Calculated properties

At the PBEsol level, BBi3In2 (No. 8) shows a density of states within about 0.2 eV of the Fermi level of 0.468 states/eV per atom.
According to r2SCAN-L, SrCuP (P63/mmc) has a density of states within about 0.2 eV of the Fermi level of 0.065 states/eV per atom.
At the HSE06 level, ordered Ge0.5SiSn0.5C (No. 119) shows a density of states within about 0.2 eV of the Fermi level of 0.034 states/eV per atom.
At the BEEF-vdW level, MgTaTi2 (No. 65) (in the MgSc2Ta lattice) shows a density of states within about 0.2 eV of the Fermi level of 0.892 states/eV per atom and a mean Fermi velocity of 2.268 10⁵ m/s.
According to optB88-vdW, NTiZr2 (No. 71) has a density of states within about 0.2 eV of the Fermi level of 0.819 states/eV per atom and a mean Fermi velocity of 2.797 10⁵ m/s.
At the vdW-DF-cx level, CuIrMg4 (No. 97) shows a density of states within about 0.2 eV of the Fermi level of 0.227 states/eV per atom.
At the optPBE-vdW level, As2TaW (No. 44) (in the TaNbAs2 lattice) shows a density of states within about 0.2 eV of the Fermi level of 0.415 states/eV per atom and a mean Fermi velocity of 4.336 10⁵ m/s.
At the HSE06 level, Co4Ni (Immm) (+2.4% biaxial strain in the (100) plane) shows a density of states within about 0.2 eV of the Fermi level of 0.260 states/eV per atom, a spin polarisation near the Fermi level of -4.51 %, a largest spin moment on one atom of 2.213 μB, an energy relative to the unstrained cell of -1.506 meV/atom and a mean in-plane stress, positive in tension of 6.454 GPa.